α-cristobalite SiO2(101) surface with 2.4 OSi(CH3)3 and 2.4 OH groups per nm², O atom (in C7H6O; bonded to C, and to Si of the surface) of reacted benzaldehyde (turned into C8H9O (with CH3 from the slab, on Si)), adsorption density 0.61 nm⁻²
functional: r2SCAN+rVV10
remark: one of several forms of this termination; other products may be lower
internuclear distance of the oxygen-carbon bond: 1.42 Å
adsorbate–substrate bond distance d(O–Si): 1.64 Å
vertical distance above the highest heavy atom of the adsorbate-free surface: -1.3 Å